[rev-vdW-DF2] Mo(CH3C(CH2)(CH3)N)((CH3)3CN)(N(CH3)2)2 adsorbed on Si-terminated Mo5Si3(110): nearest surface Mo distance from adsorbate H = 2.04 angstrom, d_max(C-C) within the adsorbate = 1.54 angstrom, longest intra-adsorbate Mo-N bond length = 2.27 angstrom, longest intra-adsorbate C-N bond length = 1.52 angstrom
[PBEsol on HSE06 geometries] hexagonal lanthanum(III) oxide, La-site Zr, charge 0, spin 1/2, about Cs symmetry, nucleus: Zr with 5 O at 2.06 to 2.17 Å, part of the defect and with the most spin (remark: this charge is never the stable one): spin-up minus spin-down electron count in the atom's Voronoi cell = 0.252 electrons
[HSE06 on r²SCAN geometries] amorphous phase of In-Ga-Zn-O with 4:2:3 cation stoichiometry, Ga atom (bonded to 4 O; 3.29 Å from the defect) at an O vacancy with one H 2.2 Å away (charge -1; as H on metal; the missing O was bonded to 2 In and 2 Ga; the metals nearest to the vacant site are In at 1.5 Å, Zn at 1.7 Å, In at 2.3 Å, Ga at 2.8 Å and Ga at 3.7 Å) (remark: such values missed their lab check; a learned potential made the glass; metals trap two of the electrons, and in HSE06 such forms are almost never as stable as charge +1): ⁷¹Ga quadrupolar coupling constant C_Q = -6.0 MHz
[RPBE on rescaled r²SCAN geometries] OsAl (Pm3̄m, no. 221), free-standing [100] nanowire (d = 1.47 nm), 38 atoms per unit cell, composition Al₁₉Os₁₉, T = 300 K, transport along the wire axis (remark: not checked against measurements; functionals differ widely on its moments): ballistic Landauer conductance at μ − EF = -0.2 eV = 23.2 G₀, ballistic Landauer conductance at μ − EF = -0.1 eV = 20.3 G₀, ballistic Landauer conductance at μ − EF = +0.1 eV = 17.7 G₀, ballistic Landauer conductance at μ − EF = +0.2 eV = 16.4 G₀
[TASK on r²SCAN geometries] CdTe (F-43m) with Al on 1.56% of the Cd sites (2.3×10²⁰ cm⁻³), periodic array of neutral dopants, at the undoped r2SCAN+rVV10 lattice, no spin-orbit coupling (remark: not checked against measurements): number of conduction-band electrons per donor = 1
[LC-ωPBE-D3(BJ)/SMD//B3LYP-D4] HF attack on a NbO(OH)₂-ONbO(OH)₂ cluster representing Nb₂O₅ with Nb–O bond rupture in aqueous medium, with 3 extra explicit water molecules and 1 M etchant, route where the new group first attaches to the metal (remark: this method missed its lab check; the metal has fewer neighbors than in many solids, so may react far more easily than its film; the metal may hold too few waters; ωB97M-V's barriers on metals are below measured ones; forms with a further bridge, which can be much lower, were left out): Δ‡G at 25 °C (greatest increase from the reactants or any preceding local minimum) = 33.5 kJ mol⁻¹, log10 k (Eyring, per bond, k in s⁻¹, 25 °C, 1 M etchant) = 6.9
[r²SCAN+rVV10] Si₀.₅Ge₀.₅(100), dimers OH-terminated on Si and H-terminated on Ge, alternating sides along the row, band of the antisymmetric C-H stretch of CH3 bonded to N (the higher in wavenumber of 2 such; 3 modes per cell) at the reacting site after the step O-H* + Hf(NMe2)4 → O-Hf(NMe2)3* + HNMe2, A_cell = 1.2 nm² (remark: one random arrangement of the alloy; the product may have lower forms): average length of the stretching bonds = 1.093 angstrom, bond-parallel Cartesian force constant k∥ between the two bonded atoms = 29.6 eV/Å²
[transition-state theory on RPBE with r²SCAN+rVV10's prefactor] adsorbed Pt monomer at a type-B step (triangular microfacet) on Ag(111) (remark: the same calculation in r2SCAN+rVV10 missed its lab check on barriers; the adatom is metastable, as it's lower once it enters or rearranges the surface; only a scale, as the barrier is under 3 kT): per-path rate constant for adatom hopping on the terrace at 25 °C = 2.2e+11 s⁻¹, per-path rate constant for adatom hopping on the terrace at 100 °C = 3.1e+11 s⁻¹, per-path rate constant for adatom hopping on the terrace at 250 °C = 4.6e+11 s⁻¹, per-path rate constant for adatom hopping on the terrace at 400 °C = 5.7e+11 s⁻¹
[harmonic transition-state theory on optB88-vdW//rev-vdW-DF2] the reaction CH2* → CH* + H* on Al/Cu-terminated θ-CuAl2(101) (remark: the same calculation in rev-vdW-DF2 missed its lab check on barriers): log10(k1/s⁻¹), forward step, T = 200 °C = 1.3, log10(k1/s⁻¹), forward step, T = 300 °C = 3.3, log10(k1/s⁻¹), forward step, T = 400 °C = 4.8, lg(k_rev/s⁻¹) at 300 °C, site-normalised, unit coverages = 5.2
[DFT-PBEsol] wurtzite AlN co-doped with Ca (8.33% of cation sites) and Hf (8.33% of cation sites), (0001)-oriented film at +1% epitaxial strain, biaxial, one Al₄₀Ca₄Hf₄N₄₈ special quasirandom structure, uniform switching through the hexagonal layered (h-BN-type) phase (remark: the same calculation in r2SCAN+rVV10 missed its lab check; real films switch at far lower fields): forward intrinsic coercive field (maximum-slope estimate from the switching path) = 24.3 MV/cm, Ec (intrinsic, max. path slope, backward) = 23.0 MV/cm
[ωB97M-V/SMD//B3LYP-D4 with no outer waters] [Zn(C₂H₂N₃)(C₂H₃N₃)(H₂O)₄]⁺ in aqueous solution, octahedral, singlet, ligand bound by 2 ring N, protonated at ring N; ligand, in any protonation state: 1,2,4-triazole: highest occupied molecular orbital (HOMO) energy = -9.489 eV, E_LUMO (possibly a diffuse state) = 0.483 eV, continuum solvation free energy ΔG_solv = -336.7 kJ mol⁻¹, dipole moment (origin at the center of mass) = 16.66 D
[DFT-r2SCAN] Al₃Ir (P6₃/mmc, no. 194), isolated 0.77 nm thick (0001) slab, atomic layers: 6, termination: Al on Al/Ir (both surfaces), as-cut outer layer spacing: 1.32 Å, temperature: 300 K, current direction: [112̄0] (remark: not checked against measurements; magnetic here, unlike the bulk, perhaps spuriously; another spin state competes): ballistic Landauer conductance per width = 5.51 G₀/nm, conductance per unit cross-section in the ballistic limit = 0.552 ×10¹⁵ S/m², conductance per unit cross section relative to bulk in the ballistic limit = 2.35, σ/σ_bulk (same constant τ) = 2.68, relative contribution of the higher-conductance spin channel to the ballistic conductance = 50 %